First-principles data

## beta-magnesium molybdate
r²SCAN results
strongest infrared line: 729 cm-1
strongest infrared line's intensity: 670 km/mol
total infrared intensity: 3964 km/mol
highest polar longitudinal frequency: 1025 cm-1

## DyNiSb [F-43m], electrons
HSE results
Seebeck coefficient at 900 K (doping 1e+18 per cm³): 34 μV/K
Seebeck coefficient at 900 K (doping 1e+19 per cm³): -136 μV/K
Seebeck coefficient at 900 K (doping 1e+20 per cm³): -296 μV/K
Seebeck coefficient at 900 K (doping 1e+21 per cm³): -125 μV/K